{"compound": "Ca4H6BrCl", "space_group": "C2/m", "system": "+0.75% biaxial strain in the (010) plane", "method": "HSE06", "calculated electronic band gap [eV]": 2.57}
{"compound": "Zn3MgSTe3", "space_group": "Pmm2", "method": "HSE06", "calculated electronic band gap [eV]": 2.18}